{"compound": "Sn₃Pt₃LaBa₂", "space_group": "R32", "method": "DFT (PBEsol)", "remark": "doubtful: the cell and its end members may not have kept one structure", "energy relative to the composition-weighted average of BaPtSn and LaPtSn in their P-6m2 forms [meV atom⁻¹]": 35.28}